Simulation summary

La2ScAlO6 (No. 14), point defect Hg_Al, on 1 of 4 sublattice sites by B3LYP → calculated largest gap near E_F 3.620 eV, calculated electronic gap between occupied and empty levels 1.383 eV, total spin magnetic moment of the cell 1 μB, largest local spin magnetic moment μ_spin 0.288 μB